r2SCAN predicts that orthorhombic Y$_{4}$PtGa$_{3}$ (Pmm2) has a states at Fermi level with spin-orbit coupling of 0.81 per eV per atom.

r2SCAN gives trigonal Sc$_{3}$Pt$_{2}$Zn (P-3m1) a states at Fermi level with spin-orbit coupling of 0.51 per eV per atom and a cohesive energy with spin-orbit coupling of 4.99 eV/atom.

r2SCAN gives NbRuRhIr (Pmmm) a states at Fermi level with spin-orbit coupling of 0.69 per eV per atom and a cohesive energy with spin-orbit coupling of 6.52 eV/atom.

r2SCAN predicts that tetragonal SrAu$_{2}$Ge$_{2}$ (I4/mmm) has a states at Fermi level with spin-orbit coupling of 0.30 per eV per atom.

r2SCAN predicts that tetragonal TaMoNi$_{14}$ (P4/mmm) has a states at Fermi level with spin-orbit coupling of 0.97 per eV per atom.

r2SCAN predicts that tetragonal Ni$_{5}$SnGe (P4/mmm) has a states at Fermi level with spin-orbit coupling of 0.20 per eV per atom.

r2SCAN predicts that tetragonal CoPtCu (P4/nmm) has a states at Fermi level with spin-orbit coupling of 0.57 per eV per atom and a cohesive energy with spin-orbit coupling of 4.64 eV/atom.

r2SCAN predicts that hexagonal Hf$_{4}$AuInC$_{2}$ (P-6m2) has a states at Fermi level with spin-orbit coupling of 0.59 per eV per atom.

r2SCAN predicts that tetragonal Ag$_{15}$In$_{4}$Sb (P4/mmm) has a states at Fermi level with spin-orbit coupling of 0.27 per eV per atom.

r2SCAN predicts that orthorhombic Ba$_{2}$Au$_{3}$Ge (Pmm2) has a states at Fermi level with spin-orbit coupling of 0.50 per eV per atom.

r2SCAN+rVV10 predicts that trigonal Y$_{3}$Sb$_{2}$As (P-3m1) has a states at Fermi level with spin-orbit coupling of 0.11 per eV per atom.

r2SCAN predicts that trigonal TaNb$_{3}$Zn$_{8}$ (P3m1) has a states at Fermi level with spin-orbit coupling of 0.36 per eV per atom and a cohesive energy with spin-orbit coupling of 3.41 eV/atom.

r2SCAN+rVV10 predicts that orthorhombic BaSr$_{3}$Pt (Cmc2$_{1}$) has a states at Fermi level with spin-orbit coupling of 0.67 per eV per atom.

r2SCAN gives hexagonal PdPtGe (P6$_{3}$mc) a states at Fermi level with spin-orbit coupling of 0.32 per eV per atom.

r2SCAN gives monoclinic CuPdTe$_{4}$ (P2/m) a states at Fermi level with spin-orbit coupling of 0.46 per eV per atom.

r2SCAN gives trigonal ScTiSnC (P-3m1) a states at Fermi level with spin-orbit coupling of 0.53 per eV per atom.

r2SCAN predicts that orthorhombic PuPd (Pnma) has a states at Fermi level with spin-orbit coupling of 1.31 per eV per atom.

r2SCAN gives orthorhombic LaY$_{2}$Mg$_{3}$RhIr$_{2}$ (Amm2) a states at Fermi level with spin-orbit coupling of 0.54 per eV per atom and a cohesive energy with spin-orbit coupling of 4.56 eV/atom.

r2SCAN gives cubic HfCoRuSn (F-43m) a states at Fermi level with spin-orbit coupling of 0.31 per eV per atom.

r2SCAN predicts that tetragonal Rh$_{2}$IrAu (P4/mmm) has a states at Fermi level with spin-orbit coupling of 0.85 per eV per atom.

r2SCAN+rVV10 predicts that orthorhombic La$_{3}$IrSb (Pnma) has a states at Fermi level with spin-orbit coupling of 0.76 per eV per atom.

r2SCAN predicts that tetragonal Mg$_{4}$PdPt$_{15}$ (P4/mmm) has a states at Fermi level with spin-orbit coupling of 0.86 per eV per atom.

r2SCAN gives orthorhombic Zr$_{2}$NiAu (Amm2) a states at Fermi level with spin-orbit coupling of 0.81 per eV per atom.

r2SCAN predicts that monoclinic TaPd$_{8}$Zn$_{2}$ (C2/m) has a states at Fermi level with spin-orbit coupling of 0.54 per eV per atom.

r2SCAN+rVV10 gives rhombohedral Sb$_{8}$S$_{3}$ (R-3m) a states at Fermi level with spin-orbit coupling of 0.06 per eV per atom.

r2SCAN+rVV10 predicts that Y6Si2Te3S (C2/m) has a states at Fermi level with spin-orbit coupling of 0.33 per eV per atom.

r2SCAN predicts that orthorhombic Ta$_{2}$V (Cmcm) has a states at Fermi level with spin-orbit coupling of 0.52 per eV per atom and a cohesive energy with spin-orbit coupling of 6.58 eV/atom.

r2SCAN gives monoclinic Ba$_{2}$Pt$_{6}$SbP (C2/m) a states at Fermi level with spin-orbit coupling of 0.37 per eV per atom.

r2SCAN predicts that monoclinic Pd$_{7}$Bi$_{2}$Se$_{2}$ (C2/m) has a states at Fermi level with spin-orbit coupling of 0.43 per eV per atom.

r2SCAN+rVV10 gives RhPtSe4 (C2/m) a states at Fermi level with spin-orbit coupling of 0.24 per eV per atom.

r2SCAN gives triclinic Ag$_{3}$TcI$_{2}$F$_{6}$ (P-1) a states at Fermi level with spin-orbit coupling of 0.53 per eV per atom.

r2SCAN gives tetragonal CoIrPt$_{6}$ (I4/mmm) a states at Fermi level with spin-orbit coupling of 0.81 per eV per atom and a cohesive energy with spin-orbit coupling of 5.28 eV/atom.